At the AM05 level, NiW3B4 [Cm] (+5.4% shear strain between [100] and [010]) shows a density of states within about 0.2 eV of the Fermi level of 0.376 states/eV per atom.

According to PBEsol, BaPt$_2$Zn$_2$ [I4/mmm] (+2.25% shear strain between [100] and [001]) has a density of states within about 0.2 eV of the Fermi level of 0.379 states/eV per atom, an energy relative to the unstrained cell of 1.167 meV/atom and a shear stress of 0.802 GPa.

According to r2SCAN, Mo$_2$IrSi$_3$ [P4/mmm] (+3% biaxial strain in the (110) plane, other dimensions held) has a density of states within about 0.2 eV of the Fermi level of 0.648 states/eV per atom, an energy relative to the unstrained cell of 37.53 meV/atom and a mean in-plane stress, positive in tension of 13.56 GPa.

According to HSE06, CaAuGe [P63/mmc] (on the lattice of CaPtGe) has a density of states within about 0.2 eV of the Fermi level of 0.615 states/eV per atom.

At the r2SCAN level, CdPbBi2 [I-42d, tetragonal] shows a density of states within about 0.2 eV of the Fermi level of 0.165 states/eV per atom.

According to r2SCAN+D3(BJ)-ATM, Ta2Ti5 [I4/mmm] has a density of states within about 0.2 eV of the Fermi level of 1.864 states/eV per atom.

At the OFR2 level, ordered Sn$_{0.25}$Ge$_{0.125}$Si$_{0.625}$ [P3m1] (+0.8% biaxial strain in the (0001) plane) shows a density of states within about 0.2 eV of the Fermi level of 0.069 states/eV per atom, an energy relative to the unstrained cell of 1.157 meV/atom and a mean in-plane stress, positive in tension of 1.282 GPa.

At the r2SCAN+rVV10 level, LaMg$_2$Ag$_4$ [I4/mmm] (on the lattice of SrMg2Ag4) (remark: doubtful) shows a density of states within about 0.2 eV of the Fermi level of 0.537 states/eV per atom.